First-principles data

DFT-r2SCAN gives Cs₂PoAt₆(111) surface [Fm3̄m] (slab thickness = 6.9 Å) an ionization potential of 5.71 eV.
DFT-PBEsol predicts that Sc₃Se(001) surface [Cmcm] (slab thickness = 16.9 Å) has a density of states within about 0.2 eV of the Fermi level of 1.147 states/eV per atom.
DFT-r2SCAN gives In₄Rh₅Zr(110) surface [P4/mmm] (slab thickness = 4.6 Å) a density of states within about 0.2 eV of the Fermi level of 0.621 states/eV per atom.
DFT-PBEsol gives Ga₂Cu₅Mg [P4/mmm] a density of states within about 0.4 eV of the Fermi level of 0.254 states/eV per atom.